With r2SCAN, we obtain for 3C-SiC (remark: doubtful: it includes the strain energy of another functional's geometry) an energy relative to the Imm2 structure of -696.6 meV/atom.